Simulation summary

compound  space group  system  theory  theoretical band gap Eg [eV]
Mg₄La₂PtPd intermetallic  Amm2  -  HISS  0.0
CoCuAl intermetallic  P2₁/m  (100) surface, 15.4 Å film  HSE06  0.0
Nb₂FeGa₃ intermetallic  P6₃/mmc  (101̄0) surface, 8.7 Å film  r²SCAN  0.0
zirconium ruthenium oxide Zr₃RuO  Cmcm  (110) surface, 12.6 Å film  HSE12  0.0
sodium chromium oxide Na₃CrO₄  -  thin (100)-oriented layer, about 10 Å thick (on the ordered crystal's own axes)  PBEsol  0.0
TiTaMo₃ intermetallic  Fmm2  (010) surface, 9.1 Å film  PBEsol  0.0
Ti₂TaMoPt₄Al₈  Fmm2  -  vdW-DF3-opt1  0.0
PdPb2  -  (100) film, about 14 Å thick  PBEsol  0.0